Computed values

HSE predicts that carbon at an interstitial site in MgZn7Se8 [F-43m] (ordered structure, atoms exchanged with the bulk elements) (remark: a lower state may be missing; not checked against measurements) has a defect formation energy E^f for a mid-gap Fermi level of 5.73 eV, a most stable charge state with the Fermi level at midgap of 0.00 e, a charge-state +3 formation energy (E_F at the VB maximum) of 3.92 eV, a charge-state +2 formation energy (E_F at the VB maximum) of 4.10 eV, a charge-state +1 formation energy (E_F at the VB maximum) of 4.68 eV and a charge-state 0 formation energy (E_F at the VB maximum) of 5.73 eV.

optB88-vdW//rev-vdW-DF2 predicts that Ru(EtCp)(dmpd) adsorbed on Ru(10-15) precovered with 5.9 NH per nm² (1.69 nm² cell, dmpd: 2,4-dimethylpentadienyl) (remark: the same calculation in rev-vdW-DF2 missed its lab check on clean surfaces; the layer rearranges into a higher form than its reference, and a lower one may exist; the search may have missed a lower arrangement of the layer) has an E_ad (negative = bound) of -2.16 eV and an adsorption energy penalty vs. the clean surface (positive = weaker binding) of 2.02 eV.

LAK with a full core hole on r²SCAN geometries predicts that the O atom (of those within 4 Å) whose 1s level changes most at an O vacancy (charge +2) in non-crystalline Ga-Zn oxide of metal composition Ga:Zn = 1:5 (remark: such values missed their lab check; a learned potential made the glass; some sites include a lasting rearrangement of the glass) has an O K-edge XANES centre-of-gravity shift relative to the defect-free host at the same atom, averaged over the 3 sites coordinated by 3 Zn of 0.00 eV and an O K-edge XANES centre-of-gravity shift relative to the defect-free host at the same atom, averaged over the 7 sites coordinated by 4 Zn of -0.01 eV.

r²SCAN gives a single interstitial Pt atom in a-Ru46W28N26 (relaxed from the largest voids, site-averaged) (remark: a learned potential made the glass) a Q_B(Pt) at the TS of the lowest-E_a hop of -0.43 e, a Bader atomic volume of Pt at the saddle point of the lowest-barrier jump of 18.8 Å3, a m_Pt at the transition state (TS) of the lowest-barrier hop of 0 μB and a Pt nearest-neighbor distance in the transition state of the easiest hop of 2.32 Å.

r²SCAN on r²SCAN+rVV10 geometries gives a surface O atom (bonded to 2 Hf, and to Mo of the adsorbate; 0.3 Å below the adsorbate-free surface's top heavy atom) beside intact adsorbed MoF6 on fluorinated (001) surface of monoclinic HfO2 with a bridging F coverage of 7.6 nm⁻² (surface coverage 0.95 nm⁻²) (remark: one of several forms of this termination; the surface is metastable, as it has a lower form; partly dissociated, with a bond stretched by over 18%; at best metastable, as a reacted form is lower) a ground-state partial charge on O from Bader analysis of -1.07 e and a net Bader charge of the core-ionized oxygen atom, core-hole charge included of -0.71 e.

RPBE-D3//r²SCAN+rVV10 gives XeF2 adsorbed on Si(100)-(2×1), with one NH2 and one H on each dimer, and every NH2 on the same side of the row (coverage 0.85 per nm², intact) (remark: not checked against measurements; at best metastable, as a reacted form is lower in r2SCAN+rVV10) an energy of adsorption, negative when adsorption is favorable of -0.28 eV.

LAK on r²SCAN geometries gives an O atom (bonded to 2 Ga and 1 Zn at 1.82 to 2.00 Å) (the higher in coupling of 2 such) in amorphous In-Ga-Zn oxide (In:Ga:Zn = 1:4:1) (defect-free, quenched sample 4) (remark: such values missed their lab check; a learned potential made the glass; the sign means little, as η is near 1) a ¹⁷O QCC (C_Q) of -4.81 MHz.

HSE gives C_O with added H near the a-HfO2/a-InGa3Zn2O8 interface (0.1 angstroms inside the HfO2 (amorphous) from interface 1) (remark: one site in one model; its depth differs with its charge) a net spin moment, q = +2 of 1 μB and a maximum Hirshfeld spin moment on a single atom (C), charge state +2 of 0.39 μB.

r²SCAN predicts that Be on Si's site next to interstitial F in 4H-SiC [P63mc] (4H polytype, charge -1, on the Si site with 4 C at 1.89 to 1.90 Å, atom: F with 1 C at 1.46 Å and 1 Be at 1.54 Å, part of the defect) has a ground-state q_Bader(F) of -0.78 e.

RPBE//r²SCAN+rVV10 predicts that the reaction F* + H* → HF(g) (recombinative desorption) at two top atoms that face each other across a trough (Si-F and Ge-H) on otherwise H-saturated Si(110) (surface cell area 1.25 nm²) (remark: not checked against measurements) has a reaction energy to the separated products of 2.58 eV, a ΔE_rxn (adsorbed products, before desorption) of 2.57 eV and an E_des of the gaseous product of 0.01 eV.

HSE predicts that a regular Ga atom (as a self-trapping site) near the interface of amorphous Al2O3 on amorphous InGa3Zn2O8 (1.1 Å into the amorphous InGa3Zn2O8 from interface 1, at a site bonded to 4 O) (remark: one site in one model; shallow levels aren't counted) has a Fermi-level-independent charge state in the band gap of amorphous InGa3Zn2O8 of 0.00 e.

HSE gives a substitutional iodine dopant in diamond-cubic germanium [Fd-3m] (q = +1) (remark: rough, as its electronic state depends on the k-points) an I–Ge distance to the 4 nearest Ge neighbors of 2.86 Å.

r²SCAN+rVV10 on rev-vdW-DF2 geometries gives an ordered monolayer of the thiol C10H5F17S (R-SH → RS* + ½ H2, R = 1H,1H,2H,2H-perfluorodecyl) on clean θ-TaN(0001) (Ta-terminated) (3.84 molecules/nm², 2 per cell) (remark: not checked against measurements) a bare-surface work function Φ_0 of 5.24 eV.

DD-PBE0 on HSE06 geometries predicts that a substitutional mercury impurity at the aluminum site in wurtzite aluminum nitride [P63mc] (charge +1, spin 1, about Cs symmetry, nucleus: N with 3 Al at 1.89 to 1.92 Å and 1 Hg at 2.26 Å, with the most spin, mean of 2 alike) has a ¹⁴N isotropic hyperfine coupling constant of 6.80 MHz, a ¹⁴N anisotropic hyperfine constant b (A∥ = a + 2b) of 13.1 MHz, a ¹⁴N NQCC of 5.48 MHz and a net unpaired spin inside the atomic Voronoi polyhedron of 0.547 electrons.

r²SCAN on HSE06 geometries gives La on Zr's site next to Ta on Hf's site in HfZrO4 [Pc] (polar orthorhombic phase, Hf and Zr in alternate (001) planes, charge +1, spin 1/2, about C1 symmetry, nucleus: O with 2 Zr at 2.03 to 2.18 Å and 1 Hf at 2.13 Å, 4.56 Å from the atom with the most spin) (remark: a lower, rearranged state exists) a ¹⁷O quadrupole coupling constant of 1.16 MHz and a net unpaired spin inside the atomic Voronoi polyhedron of 0.025 electrons.

r²SCAN gives an extra Rh atom in amorphous As2Se3 (charge +1, Fermi level at mid-gap, mean over cells' lowest sites) (remark: not checked against measurements; a learned potential made the glass; the guest binds to a flaw of the glass in some cells) an incorporation energy with respect to bulk Rh of -0.42 eV and a solution energy relative to a free Rh atom of -5.83 eV.

harmonic transition-state theory on optB88-vdW//rev-vdW-DF2 predicts that the dissociation of SiH2Cl2* into SiH2Cl* and Cl* on the Si-terminated C54 TiSi2(111) surface precovered with 15.4 F atoms/nm² (1.36 nm² surface supercell) (remark: the same calculation in rev-vdW-DF2 missed its lab check on clean surfaces' barriers; the layer has a lower arrangement that the search missed; the surface itself rearranges; counts from the reactant's rearranged layer; may include a further rebuilding of the surface) has a log10 of the unblocked reaction probability per gas-surface encounter at 300 °C (no blocking by the layer) of -15.0.

HSE06+rVV10 on r²SCAN+rVV10 geometries predicts that isolated Cs atom on defective free-standing ML 1T-ZrS2 (one V_S, upper S sublayer) (adsorbed from above, 47-atom sheet supercell) (remark: the spin state depends on the k-mesh) has an energy of the highest occupied state referenced to the atom-side vacuum level of -4.31 eV and an ε_LUMO relative to E_vac on the atom's side of -4.02 eV.

HSE gives H interstitial near the amorphous Y2O3/amorphous SiO2 interface (d = 5.6 Å into a-Y2O3 (interface 2), coordination 1 O + 1 Y for charge +1 and 4 Y for charge -2) (remark: one site in one model; one charge is only metastable; the glass itself may hold the carrier; its depth differs with its charge; this method missed its lab check; includes rebonding) a vertical trap level E_T − E_V(a-Y2O3) for charge -2 → -1 of 3.23 eV, an ionic relaxation energy in charge state -1 after a vertical transition from charge state -2 of 2.16 eV and a 1D configuration coordinate offset ΔQ, charge states -1/-2 of 7.7 amu^½ Å.

HSE gives Rh on Li's site in ferroelectric LiNbO3 [R3c] (remark: less sure for a partly filled d or f shell; a charge may not be stable; the host's gap is unsure) an ε(2+/1+) − E_v of 3.81 eV, an E_c − ε(2+/1+) of 1.32 eV, an ε(1+/0) − E_v of 3.81 eV and an E_c − ε(1+/0) of 1.32 eV.

r²SCAN+rVV10 on rescaled rev-vdW-DF2 geometries gives Cl_ad on Ti5Si3(0001) (mixed Si/Ti termination) (Cl at 2.1 at./nm², strongest binding site) (remark: the same calculation in rev-vdW-DF2 missed its lab check on pure metals; the slab may have a lower magnetic state) a Cl adsorption energy relative to gas-phase HCl − ½ H2, negative when exothermic of -2.93 eV.

HISS predicts that a vacancy of C next to interstitial H in C [Fd-3m] (net spin 1 μB at charge 0 and 2 μB at charge -1) (remark: may be a broken-symmetry spin state; such values missed their lab check) has a vertical emission energy for radiative capture of an electron by the defect in charge state 0 of 3.01 eV, a vertical photoionization energy for electron emission from charge state -1 of 3.28 eV, a vertical transition energy for radiative hole capture, initial charge state -1 of 2.74 eV and a vertical hole photoionization energy of the defect in charge state 0 of 3.01 eV.

G0W0@ωB97X-D3(BJ)//ωB97X-D3(BJ) predicts that gaseous SiCpH3 (name: (cyclopentadienyl)silane) has a vertical ionization energy from occupied level 7 (counted from the HOMO, degenerate levels as one) of 13.2 eV, a vertical ionization energy from occupied level 8 (counted from the HOMO, degenerate levels as one) of 14.0 eV, a vertical ionization energy from occupied level 9 (counted from the HOMO, degenerate levels as one) of 14.2 eV, a vertical ionization energy from occupied level 10 (counted from the HOMO, degenerate levels as one) of 17.2 eV, a vertical ionization energy from occupied level 11 (counted from the HOMO, degenerate levels as one) of 17.6 eV and a vertical ionization energy from occupied level 12 (counted from the HOMO, degenerate levels as one) of 17.9 eV.

rev-vdW-DF2 predicts that the reaction CoO(EtCp)* → CoO* + (EtCp)* on Co(0001) (remark: this method missed its lab check; the saddle has no imaginary mode on a rigid slab; the barrier may be far too high, as the path may not begin at the reactant's lowest pose) has an intrinsic activation energy of the surface step, from the adsorbed reactant of 0.89 eV.